{"formula": "ScAlO3", "sg": "C2/c", "xc": "PBEsol", "lowest zone-center optical phonon frequency (negative if imaginary) [1/cm]": -182.7}